Simulation summary

*CHCHCH(O)CHCCC + *O → *CCHCH(O)CHCCC + *OH on Ru(10-11)
functional: rev-vdW-DF2
remark: this method missed its lab check; a much lower path may exist
activation energy relative to the separately adsorbed reactants: 1.67 eV

reaction MoH2Cp2* + H* → MoHCp2* + H2* on Mo(110) precovered with 11.4 H per nm², periodic surface cell of 1.75 square nanometres
functional: rev-vdW-DF2
remark: this method missed its lab check on clean surfaces' barriers; an adsorbed state may be short-lived; the barrier may be far too high, as the path may not begin at the reactant's lowest pose
activation energy relative to the separately adsorbed reactants: 3.10 eV